Simulation summary

## low-density amorphous InGaZnO4 (4.75 g/cm³), Ga atom (bonded to 4 O; 3.37 Å from the defect) at interstitial H (charge -1; as H on metal; nearest metals In at 1.9 Å, Zn at 1.9 Å, In at 2.3 Å, Ga at 3.1 Å and In at 3.3 Å)
HSE06 on r2SCAN geometries results
remark: such values missed their lab check; a learned potential made the glass; usually not the lowest form at this charge; includes a lasting rearrangement of the glass
C_Q (e²qQ/h) of ⁷¹Ga: 19.6 MHz